| Formula | Symmetry | Case | Method | Substitution energy [eV] |
|---|---|---|---|---|
| VWCr2 | No. 123 | Zr incorporated on the W sublattice, 1-in-8 replacement | HSE06 | 1.68 |